Formula, Symmetry, System, Functional, Ionization energy [eV]
InGaTe2, P-3m1, "sheet, 2 layers", HSE06+D3, 5.41
calcium indium antimonide (Ca4InSb), P4/mmm, "(101) surface plane, 12.9 Å thin film", r²SCAN+SOC, 2.43
erbium thallium selenide (ErTlSe2), R-3m, "(11-20) surface plane, 4.1 Å thin film", HSE06, 5.68
barium zinc oxide, Pnma, "(100) surface plane, 11.9 Å thin film", r²SCAN+SOC, 3.14